Calculated properties

According to DFT-LDA, monoclinic Pt2TaTe6 in C2/m, no. 12 (pressurized to 1.5 GPa) has a density of states within about 0.2 eV of the Fermi level of 0.490 states/eV per atom.

According to vdW-DF-cx, trigonal NiAg in P3m1, no. 156 (with the lattice vectors of AgCu) has a density of states within about 0.2 eV of the Fermi level of 1.179 states/eV per atom, a mean Fermi velocity of 2.424 10⁵ m/s, a spin polarisation near the Fermi level of -67.26 % and a largest spin moment on one atom of 0.553 μB.

According to vdW-DF-C09, L10 AgAu in P4/mmm, no. 123 (remark: doubtful: the k-mesh, or the interpolation on it, may be too coarse) has a density of states within about 0.2 eV of the Fermi level of 0.231 states/eV per atom.

According to TPSS, tetragonal SnCd4S3Te2 in I4mm, no. 107 has a density of states within about 0.2 eV of the Fermi level of 0.169 states/eV per atom.